Computed values

We ran LAK on r2SCAN geometries on a Ga atom (neighbours O at 1.82, 1.85 and 1.86 Å; nearest metal Zn at 3.05 Å; 3.14 Å from the defect) with the most spin in its sphere at an O vacancy (charge +1; the missing O was bonded to 2 In and 1 Ga; nearest metals In at 2.4 Å, In at 2.5 Å, Ga at 3.1 Å, Ga at 3.1 Å and In at 3.5 Å) in low-density non-crystalline InGaZnO4 (mass density 5.24 g/cm³) (remark: a learned potential made the glass; this form is never the stable one in HSE06) and found that its net s spin on the atom (in its PAW sphere) is 0.100 electrons, its net p spin on the atom (in its PAW sphere) is 0.099 electrons and its net d spin on the atom (in its PAW sphere) is 0.008 electrons.